First-principles data

r2SCAN+SOC predicts that Ta5Fe (P4/mmm) (+2.4% biaxial strain in the (100) plane) has a net magnetic moment of 0.1 μB per atom.
r²SCAN gives FeAu2Rh (I-4m2) (at 4 GPa) a net magnetic moment of 1.0 μB per atom.